Relaxed structures from a DFT study of Cu substituting for Ni at the coincidence interface of NiAl(110) with N-terminated wurtzite AlN(000-1)

They can include metastable forms and reference structures, such as a clean host or a free molecule. Learned potentials proposed many of the starting structures, and made any amorphous part.

A slab (Al98CuN44Ni53, net moment 6.8 μB), relaxed in r2SCAN with the first 38 atoms held:
196
Lattice="0 8.0993 0 -11.4542 0 0 0 0 35.66" pbc="T T F"
N -9.78 0.406 13.835
N -4.585 1.871 13.835
N -7.696 2.583 13.781
N -10.831 3.317 13.76
N -2.509 4.079 13.802
N -5.62 4.825 13.829
N -8.712 5.543 13.826
N -0.382 6.274 13.809
N -3.549 7.023 13.772
N -6.683 7.758 13.758
N -1.451 1.138 13.863
Al -2.155 5.847 14.304
Al -3.206 0.655 14.429
Al -6.334 1.389 14.372
Al -9.443 2.183 14.405
Al -10.458 5.036 14.375
Al -5.301 6.611 14.374
Al -1.115 2.923 14.454
Al -4.247 3.633 14.496
Al -7.349 4.309 14.469
Al -8.4 7.311 14.474
Al -0.059 8.02 14.504
Ni -9.267 3.592 16.743
Ni -6.362 7.704 16.664
Ni -3.523 7.71 16.779
Al -7.821 1.606 16.923
Al -4.938 1.633 16.898
Al -2.098 1.623 16.938
Ni -6.432 3.643 16.889
Ni -0.684 3.629 16.87
Ni -3.584 3.658 16.941
Ni -9.199 7.661 16.92
Al -10.706 1.596 16.952
Al -10.674 5.668 17.004
Al -7.819 5.661 16.959
Al -4.978 5.652 16.973
Al -2.094 5.662 17.019
Ni -0.631 7.693 16.954
N -6.326 1.444 6.546
N -4.243 3.665 6.541
N -10.492 5.133 6.516
N -0.078 8.073 6.5
N -3.202 0.723 6.625
N -9.449 2.193 6.63
N -1.124 2.918 6.631
N -7.367 4.394 6.619
N -2.156 5.873 6.64
N -5.283 6.605 6.553
N -8.406 7.347 6.626
Al -9.85 0.406 6.949
Al -1.402 1.105 6.947
Al -4.622 1.937 6.921
Al -5.57 4.858 6.919
Al -0.35 6.332 6.905
Al -6.605 7.797 6.928
Al -7.655 2.588 6.962
Al -10.818 3.434 6.965
Al -2.547 4.087 6.974
Al -8.801 5.558 6.953
Al -3.589 7.039 6.977
N -9.772 0.4 8.893
N -1.465 1.147 8.892
N -4.56 1.859 8.895
N -7.714 2.622 8.902
N -10.828 3.327 8.91
N -2.482 4.088 8.912
N -5.63 4.804 8.892
N -8.729 5.556 8.896
N -0.418 6.29 8.902
N -3.518 7.028 8.921
N -6.675 7.758 8.904
Al -3.197 0.696 9.441
Al -6.317 1.422 9.38
Al -9.447 2.153 9.433
Al -1.122 2.893 9.439
Al -4.247 3.627 9.395
Al -7.361 4.376 9.435
Al -10.489 5.109 9.389
Al -2.142 5.844 9.442
Al -5.292 6.57 9.381
Al -8.406 7.314 9.431
Al -0.08 8.052 9.394
N -6.322 1.446 11.326
N -9.449 2.172 11.346
N -4.25 3.654 11.337
N -10.48 5.123 11.338
N -5.29 6.594 11.326
N -8.425 7.333 11.349
N -0.082 8.081 11.344
N -3.198 0.718 11.366
N -1.13 2.911 11.353
N -7.366 4.388 11.355
N -2.156 5.861 11.37
Al -6.671 7.783 11.837
Al -9.792 0.42 11.903
Al -1.452 1.159 11.92
Al -4.585 1.901 11.886
Al -7.701 2.623 11.862
Al -10.831 3.359 11.855
Al -2.51 4.093 11.882
Al -5.62 4.839 11.889
Al -8.735 5.574 11.894
Al -0.396 6.315 11.871
Al -3.549 7.052 11.851
Ni -9.241 1.586 18.95
Ni -6.391 1.629 18.949
Al -10.67 3.628 18.893
Al -7.842 3.627 18.891
Al -4.981 3.64 18.931
Al -2.096 3.641 18.925
Al -10.668 7.685 18.942
Al -7.791 7.687 18.894
Al -4.976 7.698 18.853
Al -2.12 7.695 18.91
Ni -3.547 1.632 18.977
Ni -0.669 1.608 18.974
Ni -6.404 5.649 19.003
Ni -9.224 5.661 18.994
Ni -3.56 5.671 18.975
Ni -0.651 5.666 18.975
Ni -9.25 3.638 20.932
Ni -0.657 3.637 20.934
Ni -6.389 7.69 20.927
Ni -3.544 7.69 20.93
Al -10.679 1.613 20.967
Al -7.828 1.609 20.966
Al -4.968 1.613 20.961
Al -2.098 1.613 20.971
Ni -6.407 3.637 20.969
Ni -3.532 3.642 20.967
Al -10.683 5.66 20.984
Al -7.826 5.663 20.997
Al -4.965 5.666 20.985
Al -2.095 5.666 20.979
Ni -9.243 7.685 20.983
Ni -0.666 7.689 20.962
Ni -9.263 1.595 22.999
Ni -6.388 1.617 22.961
Ni -3.538 1.616 22.969
Ni -0.655 1.602 22.982
Al -10.682 3.634 22.986
Al -7.843 3.631 22.986
Al -4.97 3.636 22.985
Al -2.074 3.639 22.985
Ni -6.398 5.645 23
Ni -9.267 5.668 23.018
Ni -3.528 5.652 22.992
Ni -0.649 5.671 23.014
Al -10.684 7.685 23.001
Al -7.812 7.685 23.002
Al -4.97 7.683 22.983
Al -2.106 7.683 22.987
Al -2.117 1.607 24.95
Al -10.681 1.648 25.039
Al -7.804 1.605 24.977
Al -4.984 1.616 25.004
Ni -9.236 3.634 25.019
Ni -6.427 3.642 25.021
Ni -3.538 3.641 24.983
Ni -0.637 3.633 25.036
Al -7.821 5.671 25.012
Al -4.974 5.668 25.01
Al -2.095 5.671 25
Ni -9.265 7.689 25.048
Ni -3.568 7.687 25.026
Ni -0.629 7.689 25.025
Al -10.68 5.62 25.076
Ni -6.393 7.691 25.051
Ni -0.752 1.625 26.924
Ni -3.526 1.603 26.97
Ni -6.428 1.659 27.024
Al -4.937 3.65 26.972
Al -2.109 3.656 26.965
Ni -9.195 5.71 27.019
Ni -6.414 5.663 27.034
Ni -3.547 5.703 27.009
Ni -0.689 5.67 27.033
Al -2.098 7.692 26.982
Cu -9.192 1.593 27.061
Ni -10.599 3.62 27.129
Al -7.887 3.62 27.109
Al -10.663 7.675 27.117
Al -7.792 7.689 27.104
Al -5.029 7.712 27.127
Al -10.873 1.793 28.888
Ni -6.194 3.73 28.89
Ni -3.501 3.68 28.918
Ni -0.855 3.689 28.888
Ni -3.47 7.722 28.916
Ni -0.754 7.731 28.902
Al -4.925 1.653 29.028
Al -10.665 5.491 28.966
Al -7.898 5.419 29.063
Al -4.918 5.717 29.108
Al -2.144 1.641 29.165
Al -2.111 5.716 29.18

A slab (Al98CuN44Ni53, net moment 6.8 μB), relaxed in r2SCAN with the first 38 atoms held:
196
Lattice="0 8.0993 0 -11.4542 0 0 0 0 35.66" pbc="T T F"
N -9.78 0.406 13.835
N -4.585 1.871 13.835
N -7.696 2.583 13.781
N -10.831 3.317 13.76
N -2.509 4.079 13.802
N -5.62 4.825 13.829
N -8.712 5.543 13.826
N -0.382 6.274 13.809
N -3.549 7.023 13.772
N -6.683 7.758 13.758
N -1.451 1.138 13.863
Al -2.155 5.847 14.304
Al -3.206 0.655 14.429
Al -6.334 1.389 14.372
Al -9.443 2.183 14.405
Al -10.458 5.036 14.375
Al -5.301 6.611 14.374
Al -1.115 2.923 14.454
Al -4.247 3.633 14.496
Al -7.349 4.309 14.469
Al -8.4 7.311 14.474
Al -0.059 8.02 14.504
Ni -9.267 3.592 16.743
Ni -6.362 7.704 16.664
Ni -3.523 7.71 16.779
Al -7.821 1.606 16.923
Al -4.938 1.633 16.898
Al -2.098 1.623 16.938
Ni -6.432 3.643 16.889
Ni -0.684 3.629 16.87
Ni -3.584 3.658 16.941
Ni -9.199 7.661 16.92
Al -10.706 1.596 16.952
Al -10.674 5.668 17.004
Al -7.819 5.661 16.959
Al -4.978 5.652 16.973
Al -2.094 5.662 17.019
Ni -0.631 7.693 16.954
N -6.326 1.444 6.545
N -4.243 3.665 6.541
N -10.492 5.133 6.516
N -0.078 8.073 6.5
N -3.202 0.723 6.624
N -9.449 2.194 6.63
N -1.124 2.918 6.631
N -7.367 4.394 6.619
N -2.156 5.873 6.64
N -5.283 6.605 6.552
N -8.406 7.347 6.626
Al -9.85 0.406 6.948
Al -1.402 1.105 6.947
Al -4.622 1.936 6.921
Al -5.57 4.859 6.919
Al -0.35 6.331 6.904
Al -6.605 7.797 6.928
Al -7.655 2.588 6.962
Al -10.818 3.434 6.965
Al -2.547 4.087 6.974
Al -8.801 5.559 6.953
Al -3.589 7.039 6.977
N -9.772 0.4 8.892
N -1.465 1.147 8.892
N -4.56 1.859 8.895
N -7.714 2.622 8.901
N -10.828 3.327 8.91
N -2.482 4.087 8.912
N -5.63 4.804 8.892
N -8.729 5.556 8.896
N -0.418 6.29 8.902
N -3.518 7.028 8.92
N -6.675 7.759 8.903
Al -3.197 0.696 9.441
Al -6.317 1.422 9.38
Al -9.447 2.153 9.433
Al -1.121 2.893 9.439
Al -4.247 3.627 9.395
Al -7.361 4.376 9.434
Al -10.489 5.109 9.389
Al -2.142 5.844 9.442
Al -5.292 6.57 9.38
Al -8.406 7.314 9.431
Al -0.08 8.052 9.394
N -6.322 1.446 11.326
N -9.449 2.172 11.346
N -4.25 3.654 11.337
N -10.48 5.123 11.338
N -5.29 6.594 11.326
N -8.425 7.333 11.349
N -0.082 8.081 11.344
N -3.198 0.718 11.366
N -1.13 2.911 11.353
N -7.366 4.388 11.355
N -2.156 5.861 11.37
Al -6.671 7.782 11.837
Al -9.792 0.419 11.903
Al -1.453 1.159 11.92
Al -4.584 1.901 11.886
Al -7.701 2.623 11.862
Al -10.831 3.36 11.855
Al -2.51 4.093 11.883
Al -5.62 4.839 11.889
Al -8.735 5.574 11.894
Al -0.396 6.315 11.871
Al -3.549 7.052 11.851
Ni -9.24 1.586 18.946
Ni -6.388 1.629 18.948
Al -10.67 3.628 18.892
Al -7.841 3.628 18.89
Al -4.98 3.64 18.931
Al -2.097 3.641 18.925
Al -10.669 7.684 18.942
Al -7.789 7.687 18.893
Al -4.975 7.698 18.855
Al -2.122 7.695 18.912
Ni -3.549 1.632 18.977
Ni -0.672 1.608 18.973
Ni -6.403 5.649 19.004
Ni -9.223 5.662 18.996
Ni -3.56 5.67 18.975
Ni -0.652 5.666 18.976
Ni -9.248 3.633 20.928
Ni -0.658 3.638 20.933
Ni -6.387 7.688 20.928
Ni -3.546 7.69 20.938
Al -10.68 1.612 20.96
Al -7.821 1.609 20.961
Al -4.969 1.613 20.965
Al -2.101 1.614 20.971
Ni -6.405 3.638 20.969
Ni -3.535 3.642 20.967
Al -10.681 5.66 20.985
Al -7.826 5.663 21
Al -4.965 5.667 20.988
Al -2.097 5.666 20.98
Ni -9.239 7.687 20.977
Ni -0.669 7.69 20.962
Ni -9.254 1.596 22.977
Ni -6.392 1.619 22.97
Ni -3.541 1.62 22.977
Ni -0.655 1.6 22.978
Al -10.68 3.636 22.977
Al -7.841 3.633 22.986
Al -4.974 3.637 22.989
Al -2.074 3.64 22.982
Ni -6.395 5.646 23.005
Ni -9.265 5.672 23.029
Ni -3.532 5.651 22.999
Ni -0.651 5.672 23.011
Al -10.682 7.685 22.991
Al -7.809 7.686 22.999
Al -4.97 7.686 22.992
Al -2.112 7.684 22.991
Al -10.681 1.643 25.01
Al -7.812 1.607 24.988
Al -4.983 1.622 25.014
Al -2.113 1.61 24.955
Ni -9.237 3.631 25.011
Ni -6.432 3.647 25.033
Ni -3.533 3.647 24.972
Ni -0.634 3.634 25.025
Al -7.82 5.671 25.018
Al -4.975 5.672 25.022
Al -2.095 5.676 25.003
Ni -9.263 7.685 25.034
Ni -3.571 7.693 25.046
Ni -0.627 7.686 25.013
Al -10.677 5.623 25.075
Ni -6.397 7.694 25.055
Ni -9.266 1.583 26.927
Ni -0.716 1.633 26.925
Ni -3.512 1.61 26.976
Ni -6.423 1.664 27.033
Al -4.936 3.662 26.972
Al -2.097 3.667 26.959
Ni -9.186 5.719 27.019
Ni -6.439 5.675 27.044
Ni -3.54 5.717 27.018
Ni -0.677 5.696 27.032
Al -2.085 7.705 26.98
Al -7.945 3.568 27.137
Ni -10.602 3.662 27.096
Al -10.642 7.698 27.117
Al -7.828 7.742 27.111
Al -5.036 7.717 27.136
Al -10.756 1.815 28.82
Ni -6.228 3.721 28.88
Ni -3.484 3.68 28.913
Ni -0.797 3.687 28.868
Ni -0.759 7.735 28.905
Al -4.934 1.699 29.026
Al -10.654 5.528 28.971
Al -2.081 1.686 29.147
Al -7.903 5.429 29.058
Al -4.931 5.666 29.101
Cu -3.453 7.727 29.064
Al -2.065 5.676 29.17
